{"compound": "BeSiP2", "space_group": "I-42d", "method": "a thermal average over PBEsol's bands (fitted to HSE06's)", "m*_cond (electrons) [m0]": 0.35}